Q: What does r2SCAN give for Lu7ScHf6N14 [R-3]?
A: The volume per atom is 12.3 Å^3/atom.

Q: What does r2SCAN+rVV10 give for Li2Hg3Cd6GeTe4Se8 [P222]?
A: The volume per atom is 29.1 Å^3/atom.

Q: What does r2SCAN give for RbTi2O4 [C2/m]?
A: The volume per atom is 13.0 Å^3/atom.

Q: What does r2SCAN+rVV10 give for La8Pb5Sb [I-4]?
A: The volume per atom is 34.0 Å^3/atom.